Calculated properties

Q: What does rev-vdW-DF2 give for BN(C(CH3)(NCH3))(CH3)* + H* formation from BHN(C(CH3)(NCH3))(CH3)* on a (111)-oriented Ir surface (remark: not checked against measurements)?
A: The surface reaction energy ΔE, each adsorbate in its own cell is -0.63 eV.

Task: estimate the optB88-vdW//rev-vdW-DF2 result for the reaction CH3CH2CH* → CH3CH2C* + H* on Mo/N-terminated β-Mo2N(001) (remark: not checked against measurements).
Answer: surface reaction energy ΔE, each adsorbate in its own cell -0.55 eV

Q: What does r2SCAN+rVV10//rev-vdW-DF2 give for the reaction Ti(CH3CH(CH3)O)3(NH3)* → Ti(CH3CH(CH3)O)2(NH3)* + CH3CH(CH3)O* on N/Ti-terminated TiN(100) (remark: this method puts whole depositions too far uphill)?
A: The surface reaction energy ΔE, each adsorbate in its own cell is 0.96 eV.

Task: estimate the RPBE//rev-vdW-DF2 result for the Ta(CH2)_ads → Ta_ads + CH2_ads step on the Al-terminated Al3Ta(110) surface (remark: this method puts whole depositions too far uphill).
Answer: surface reaction energy ΔE, each adsorbate in its own cell 0.65 eV

Q: What does PBE0-D3(BJ) on r2SCAN+rVV10 geometries give for the reaction Ta-O + NH3 → Ta-NH2 + H-O of one molecule with one Ta-O bond in amorphous Ta2O5 (lowest found in a search over such bonds) (remark: the same calculation in r2SCAN+rVV10 missed its lab check on reaction energies; a learned potential made the glass; the search is unsure in glasses with a metal; the attacked bond doesn't fully break)?
A: The ΔEr with respect to the isolated gas molecule and the empty glass host (exothermic if < 0) is -0.68 eV.

Task: estimate the optB88-vdW//r2SCAN+rVV10 result for the reaction O-H* + Hf(NMe2)4 → O-Hf(NMe2)3* + HNMe2 (Hf(NMe2)4 = tetrakis(dimethylamido)hafnium) at a full inhibitor layer of trimethoxy(propyl)silane (bound by Si(nPr)(OMe)3 + H* → SiC5H13O2* + CH4O; 2.0 per nm²) on amorphous WO3 with 4.1 OH/nm² (model of the native oxide on W) (1.46 nm² cell) (remark: not checked against measurements; one patch of a glass that a learned potential made).
Answer: overall reaction energy, separated reactants to separated products -0.73 eV

Q: What does RPBE//r2SCAN+rVV10 give for the etch step *Nb + *Br → NbBr(g) (the Nb is an adatom, and takes Br from the terrace) on Nb(110) with 0.8×10¹⁴ Br/cm² on its terrace (1.23 nm² cell) (remark: not checked against measurements; its electronic state is in doubt)?
A: The ΔE_rxn (to adsorbed products) is 0.18 eV.

Q: What does rev-vdW-DF2 on r2SCAN+rVV10 geometries give for the reaction Si-O + HF → Si-F + H-O of one molecule with one Si-O bond in MgSiO3 glass (at one 1.64 Å bond picked for a low transition state, with the attacked Si bonded to 4 O, and the leaving O to 1 Si and 2 Mg at angles of 125° and 141° to the bond) (remark: the same calculation in r2SCAN+rVV10 missed its lab check on reaction energies; a learned potential made the glass; other bonds change too; the search is unsure in glasses with a metal; the molecule splits at another bond first)?
A: The ΔEr with respect to the isolated gas molecule and the empty glass host (exothermic if < 0) is -0.74 eV.

Task: estimate the r2SCAN+rVV10 result for the reaction [CHO2]* + HfCl4 → Cl* + [CHO2]HfCl3 at a full inhibitor layer of HCOOH (bound by HCOOH + OH* → CHO2* + H2O; 4.1 per nm²) on a-SiO2 with a surface OH coverage of 4.1 per nm² (1.45 nm² cell) (remark: not checked against measurements; one patch of a glass that a learned potential made; the slab has a lower form).
Answer: energy change of reaction from isolated reactants to adsorbed products -0.81 eV and overall reaction energy, separated reactants to separated products 0.15 eV

Q: What does rev-vdW-DF2 give for NH(ads) → H(ads) + N(ads) on Rh(111) at 13.9 nm⁻² F precoverage (1.01 nm² cell) (remark: not checked against measurements; an adsorbed atom has sunk below the surface)?
A: The surface reaction energy ΔE, each adsorbate in its own cell is 1.22 eV.

Q: What does RPBE//rev-vdW-DF2 give for the reaction SiHCl* → SiCl* + H* on Si-terminated C54-TiSi2(111) (remark: not checked against measurements)?
A: The surface reaction energy ΔE, each adsorbate in its own cell is 0.22 eV.

Task: estimate the optB88-vdW//rev-vdW-DF2 result for SiHN(C(CH3)(NCH3))(CH3)(a) fragmentation to SiN(C(CH3)(NCH3))(CH3)(a) + H(a) on (111)-oriented NiSi2 with a terminating layer of Si (remark: not checked against measurements).
Answer: surface reaction energy ΔE, each adsorbate in its own cell 0.06 eV

Task: estimate the r2SCAN+rVV10 result for the reaction Zr(NMe2)4 → C8H23N4Zr* + H* (by C-H scission; Zr(NMe2)4 = tetrakis(dimethylamido)zirconium) at a full inhibitor layer of (dimethylamino)trimethylsilane (bound by SiMe3(NMe2) → SiC5H14N* + ½ H2; 2.0 per nm²) on clean W(110) (1.48 nm² cell) (remark: not checked against measurements; a product has no bond to the surface, and might desorb; the inhibitors move aside, over an unknown barrier).
Answer: energy change of reaction from isolated reactants to adsorbed products 0.13 eV

Q: What does HSE06-D3(BJ)//r2SCAN+rVV10 give for the reaction C4H12NSi* + H2 → C4H13NSi + H* at a full inhibitor layer of bis(dimethylamino)dimethylsilane (bound by SiMe2(NMe2)2 + H* → SiC4H12N* + C2H7N; 2.3 per nm²) on hydroxylated monoclinic ZrO2(-111) with 4.5 bridging OH nm⁻² (1.33 nm² cell) (remark: r2SCAN+rVV10 missed its lab check on layers' densities and losses)?
A: The overall reaction energy, separated reactants to separated products is 2.30 eV.

Q: What does optB88-vdW//rev-vdW-DF2 give for the reaction H2* → 2 H* on Ru(10-15) precovered with 2.4 (Cp) per nm² (1.69 nm² cell) (remark: not checked against measurements; the search may have missed a lower arrangement of the layer)?
A: The surface reaction energy ΔE, each adsorbate in its own cell is -0.62 eV.

Q: What does rev-vdW-DF2 give for the surface reaction CHCHC_ads → C2H2_ads + C_ads over Pt(111) (remark: not checked against measurements)?
A: The surface reaction energy ΔE, each adsorbate in its own cell is -0.11 eV.

Task: estimate the r2SCAN+rVV10//rev-vdW-DF2 result for *SiBrCH3 → *SiCH3 + *Br on t-WSi2(112) (tetragonal phase, Si-terminated) (remark: not checked against measurements).
Answer: surface reaction energy ΔE, each adsorbate in its own cell -0.33 eV

Q: What does r2SCAN+rVV10 give for the reaction O-H* + Mo(NMe2)4 → O-Mo(NMe2)3* + HNMe2 (Mo(NMe2)4 = tetrakis(dimethylamido)molybdenum) at a full inhibitor layer of (dimethylamino)trimethylsilane (bound by SiMe3(NMe2) + H* → SiC3H9* + C2H7N; 2.7 per nm²), less one molecule per cell, on a-Al2O3 with a surface OH coverage of 7.2 per nm² (1.11 nm² cell) (remark: not checked against measurements; one patch of a glass that a learned potential made; the slab has a lower form)?
A: The energy change of reaction from isolated reactants to adsorbed products is -0.78 eV and the overall reaction energy, separated reactants to separated products is -0.53 eV.

Q: What does ωB97M-V//r2SCAN+rVV10 give for the reaction Hf(NMe2)4 → HfC8H24N4(H)* (in which the surface's O-H bond parts, with what it took from the surface in brackets; Hf(NMe2)4 = tetrakis(dimethylamido)hafnium) at a full inhibitor layer of methanethiol (bound by MeSH + OH* → CH3S* + H2O; 3.3 per nm²) on a-HfO2 with a surface OH coverage of 6.7 per nm² (1.19 nm² cell) (remark: not checked against measurements; one patch of a glass that a learned potential made)?
A: The energy change of reaction from isolated reactants to adsorbed products is -1.90 eV.

Q: What does r2SCAN+rVV10 give for the reaction Ru(tmm)(CO)3 → Ru(tmm)(CO)2* + CO* (Ru(tmm)(CO)3 = tricarbonyl(trimethylenemethane)ruthenium) at a full inhibitor layer of acetic acid (bound by AcOH → C2H3O2* + ½ H2; 6.8 per nm²), less one molecule per cell, on clean Co(0001) (1.47 nm² cell) (remark: not checked against measurements; a spectator ligand has slipped on or left its metal; other bonds change too; the inhibitors move aside, over an unknown barrier)?
A: The energy change of reaction from isolated reactants to adsorbed products is 0.86 eV.

Task: estimate the optB88-vdW//rev-vdW-DF2 result for BN(CH3)2* → N(CH3)2* + B* on Mo(321) (remark: not checked against measurements).
Answer: surface reaction energy ΔE, each adsorbate in its own cell 0.08 eV

Q: What does rev-vdW-DF2//r2SCAN+rVV10 give for the etch step *Zn + *OH + HCl(g) → *Zn-Cl + H2O(g) (HCl turning OH into H2O) on hydroxylated wurtzite ZnO(0001), with 5.6 bridging OH per nm² (1.08 nm² cell) (remark: not checked against measurements; the polar slab has an unscreened field)?
A: The overall reaction energy, separated reactants to separated products is -0.97 eV, the lowest reaction energy found among the sites, separated reactants to separated products is -1.13 eV, the reaction energy before product desorption, relative to the separated reactants is -1.97 eV and the reaction energy of the product desorption step is 1.00 eV.

Task: estimate the optB88-vdW//r2SCAN+rVV10 result for the reaction Mo(CO)6 → Mo(CO)5* + CO at a full inhibitor layer of HCOOH (bound by HCOOH + NH2* → CHO2* + NH3; 4.3 per nm²) on a-Si3N4 surface bearing 4.3 NH2 groups and 4.3 NH groups per nm² (1.16 nm² cell) (remark: not checked against measurements; its edge-sharing tetrahedra may be unusually reactive; one patch of a glass that a learned potential made; the slab has a lower form).
Answer: energy change of reaction from isolated reactants to adsorbed products 0.29 eV

Q: What does r2SCAN+rVV10 give for the reaction Si-O + HF → Si-F + H-O of one molecule with one Si-O bond in OSG network (SiCOH) of composition Si27C18O45H54 with 1.5 silicon atoms per CH3 group (at one 1.61 Å bond picked as typical, with the attacked Si bonded to 4 O, and the leaving O to 2 Si at an angle of 145° to the bond) (remark: this method missed its lab check on reaction energies; the glass is a bond-switching model)?
A: The ΔEr with respect to the isolated gas molecule and the empty glass host (exothermic if < 0) is -0.41 eV.

Task: estimate the RPBE//rev-vdW-DF2 result for the reaction Pt(MeCp)(CH3)* → Pt(CH3)* + (MeCp)* on Si-terminated PtSi(011) (axes b < a < c) (remark: this method puts whole depositions too far uphill).
Answer: surface reaction energy ΔE, each adsorbate in its own cell -0.61 eV

Task: estimate the HSE06-D3(BJ)//r2SCAN+rVV10 result for the ligand transfer F* + Sn(acac)2 → acac* + SnF(acac), which hands acac to a top Al atom (originally bonded to 4 F and 2 O) on glassy AlOF (1.39 nm² cell) (remark: not checked against measurements; one site of one small amorphous model; the product has a lower form; the starting site has a lower form).
Answer: overall reaction energy, separated reactants to separated products 1.14 eV and reaction energy of the product desorption step 0.89 eV

Task: estimate the r2SCAN+rVV10 result for the reaction 2 As (top layer) → As2(g) + a dimer vacancy (desorption of a group V dimer) at the two atoms of one dimer (bare As and bare As) on clean In0.5Ga0.5As(001) β2(2×4) (the dimer is a top one, 2.75 nm² cell) (remark: not checked against measurements; for the first to leave a perfect terrace; one random arrangement of the alloy).
Answer: ΔE to the non-interacting products (reaction energy) 3.32 eV

Task: estimate the rev-vdW-DF2 result for the surface reaction CHNH2* → CHNH* + H* on the Si-terminated IrSi(011) surface (axes b < a < c) (remark: not checked against measurements).
Answer: surface reaction energy ΔE, each adsorbate in its own cell -0.36 eV

Q: What does rev-vdW-DF2 on r2SCAN+rVV10 geometries give for the reaction Si-F + HF → Si-F + HF of one molecule with one Si-F bond in F-doped silicon oxide (SiOF) with 7 at.% F (amorphous Si36F8O68 model) (at one 1.59 Å bond picked for a low product, with the attacked Si bonded to 1 F and 3 O, and the leaving F to 1 Si) (remark: the same calculation in r2SCAN+rVV10 missed its lab check on reaction energies; the glass is a bond-switching model; an exchange, so it measures only a rearrangement of the glass)?
A: The reaction energy (relative to the gas-phase molecule and pristine glass, by-product in the gas phase, negative if exothermic) is 0.00 eV.

Task: estimate the RPBE//rev-vdW-DF2 result for SiClF3(ads) → SiClF2(ads) + F(ads) on Si-terminated NbSi2(10-12) (remark: not checked against measurements).
Answer: surface reaction energy ΔE, each adsorbate in its own cell 0.11 eV

Task: estimate the HSE06-D3(BJ)//r2SCAN+rVV10 with a ωB97M-V cluster correction result for the reaction SiH2(g) → SiH2* (addition to dangling bonds; the Si atom bridges the two sites) at the two atoms of the upper terrace's last dimer (bare Si and bare Si) on otherwise H-covered Si(001)-2×1 with rebonded SB steps (4.73 nm² cell) (remark: not checked against measurements; a structure isn't fully relaxed).
Answer: ΔE_rxn from the separated reactants to the product -3.50 eV

Q: What does rev-vdW-DF2 give for the reaction CCN* → C2* + N* on Al/Ni-terminated NiAl(110) (remark: not checked against measurements)?
A: The surface reaction energy ΔE, each adsorbate in its own cell is -0.27 eV.